Simulation summary

## OH-terminated amorphous HfO2 (6.7 OH nm⁻²), reaction Hf(NO3)4 → Hf(NO3)3* + NO3* at a full inhibitor layer of acetic acid (bound by AcOH + OH* → C2H3O2* + H2O; 6.7 per nm²), less one molecule per cell,, lateral cell area 1.19 nm², under 10 Pa of gas
transition-state theory on HSE06-D3(BJ)//r²SCAN+rVV10 results
remark: not checked against measurements; an unconfirmed saddle; one patch of a glass that a learned potential made; with estimated vibrations
decadic logarithm of the rate coefficient in s⁻¹ for reaction out of the adsorbed state at 250 °C: -8.2